AM05 gives an isolated sheet of Ag1 Bi1 Sb2 Se6 (remark: doubtful) an IP of 5.24 eV.
HSEsol predicts that GaSH [Amm2] (on the lattice of GaSF) has a calculated bandgap energy of 2.94 eV.